Simulation summary

r2SCAN meta-GGA predicts that monoclinic rubidium zinc phosphate in #4 has an elastic constant C<sub>11</sub> of 69.9 GPa, an elastic constant C<sub>12</sub> of 30.6 GPa, an elastic constant C<sub>13</sub> of 28.5 GPa, an elastic constant C<sub>22</sub> of 93.3 GPa, an elastic constant C<sub>23</sub> of 33.1 GPa and an elastic constant C<sub>33</sub> of 46.3 GPa.